Computed values

At the HSE06 level, a substitutional oxygen impurity at the phosphorus site in InP (charge state -1) (remark: from a small supercell, whose images affect the defect strongly) shows a radial distance R of the 4 nearest In atoms from O of 2.28 Å and a harmonic oxygen–indium stretch constant for the 4 closest indium atoms of 3.4 eV/Å².